HSE gives PbBaSi3O9 [P-6c2] a theoretical least direct gap of 4.33 eV.
HSE predicts that GeSe2 [P42/nmc] has a theoretical least direct gap of 1.28 eV and a theoretical band gap with spin-orbit coupling of 1.09 eV. When GeSe2 (P21/c) is measured, the band gap is 2.5 eV (crystalline). When GeSe2 (amorphous) is measured, the optical gap is 2.24 eV (298 K, approximate).
HSE gives HfSi2N4 [P-3m1] a theoretical least direct gap of 2.75 eV, a theoretical band gap with spin-orbit coupling of 2.12 eV, a density of 5.99 g/cm³ and an energy above competing phases of 216 meV/atom.
HSE predicts that SnCs2S3 [Cmcm] has a theoretical least direct gap of 2.18 eV and a theoretical band gap with spin-orbit coupling of 2.17 eV.